Crystal	Symmetry	System	Method	Remark	Result
Ti3Ru	Immm	(010) surface, 8.9 Å film	rMS-RPBEl	-	work function φ 4.38 eV
(100) LuScO3 surface	Pnma, orthorhombic	11.3 Å thick film	HSE06	-	electron affinity (EA) 2.19 eV
Bi5SbSe2Te7	P1, triclinic	P(Se) center (next to 6 Bi), 1 of 4 replaced	SCAN+rVV10	-	substitution energy E_sub 1.63 eV
(001) Hf2RuAu6 surface	C2/m, monoclinic	6.2 Å thick film	HSE06	-	calculated bandgap energy 0.00 eV
TaSn2S3TeSe2	Cm, monoclinic	-	HSE06+D3(BJ)	-	calculated bandgap energy 0.00 eV
(010) Ga2SSeTe surface	Cm, monoclinic	9.7 Å thick film	r²SCAN	-	electron affinity (EA) 3.75 eV
LaCu3Ga4	P4/mmm	neutral Cu-on-Ga antisite, 32-atom cell, from the pure elements	rev-vdW-DF2	doubtful: it includes the strain energy of another functional's geometry	formation enthalpy 0.56 eV
Mn5Al8	R3m, rhombohedral	Ni(Mn) center (next to 8 Al and 4 Mn), 1 of 10 replaced	GGA-PBEsol	-	electronic density of states near the Fermi level (within about 0.4 eV) 0.652 states/eV per atom; spin polarisation in the vicinity of the Fermi level -0.99 %
ordered In0.125Ga0.125Al0.75P0.5As0.5	Imm2, orthorhombic	-	MS-PBEl	-	m_h* (harmonic average over directions) 0.262 m_0; energy of mixing ΔE_mix (reference states: InAl3P2As2 and GaAl3P2As2, both in space group Amm2) 2.430 meV per atom
CaPtPdGa5	Imm2	-	SevenNet-l3i5 (machine-learned potential)	without LO-TO splitting	maximum zone-center phonon frequency (no LO-TO splitting) 252 cm^-1
(100) Nb2Au surface	P4/nmm, tetragonal	8.4 Å thick film	GGA-PBEsol	-	electronic density of states near the Fermi level (within about 0.2 eV) 0.803 states/eV per atom
Au8Ag2InSn	C2/m	-	r²SCAN	-	density ρ 15.33 g/cm^3; mean nearest-neighbor separation 2.934 Å; length of lattice vector a 9.843 Å; cell parameter along the b axis 8.850 Å; unit cell dimension c 5.123 Å; angle between the a and c axes of the conventional cell 100.6 deg
(10-10) YNiSn surface	P-62m, hexagonal	12.5 Å thick film	GGA-PBEsol	-	electronic density of states near the Fermi level (within about 0.2 eV) 0.650 states/eV per atom
(100) ScRuCoP2 surface	I-4m2, tetragonal	7.6 Å thick film	r²SCAN	-	γ_surf 1.97 J m-2
ZrTiSi2	Pmn21	(100) surface, 3.7 Å film	r²SCAN	-	work function φ 4.05 eV
anti-bixbyite Mg3N2	-	Fe(Mg) center, 1 of 24 replaced	r²SCAN	-	calculated energy gap between occupied and unoccupied states 0.531 eV
(010) La4GeP2 surface	Cmcm, orthorhombic	13.7 Å thick film	r²SCAN	-	work function φ 2.79 eV
Ni2SiO4	Fd-3m, cubic	Cd(Ni) center, 1 of 8 replaced	GGA-PBEsol	-	net magnetic moment of the simulation cell (spin only) 14 μ_B; maximum atom-resolved spin moment 1.580 μ_B
Cs2MgFeH6	P-3m1	-	PET-OMat-S (machine-learned potential)	-	G_VRH 8.04 GPa; VRH Young's modulus 21.12 GPa; elastic stiffness coefficient c11 38.64 GPa; elastic stiffness coefficient c12 12.33 GPa; elastic stiffness coefficient c13 -6.89 GPa; elastic stiffness coefficient c33 102.7 GPa
Nb6PtAl	Pm-3	-	GGA-PBEsol	-	mean atomic volume 16.9 Å^3/atom
Ta7Nb7V7C12P2	P1	close pair	HSE06	doubtful: it includes the strain energy of another functional's geometry	E_int of the pair (< 0 for attraction) -1.331 eV
As2O3	P21, monoclinic	sheet, thickness 1 layer	rVV10	-	formation enthalpy -1.20 eV per atom
In2Ga3AsSb4	Imm2	(010) surface, 8.8 Å film	SevenNet-l3i5 (machine-learned potential)	-	γ_surf 0.37 J m-2
K3ScV2O8	P-3m1, trigonal	Ba(K) center (12-fold site), 11.1% Ba doping	GGA-PBEsol	doubtful	net magnetic moment of the simulation cell (spin only) 0.295 μ_B; maximum atom-resolved spin moment 0.030 μ_B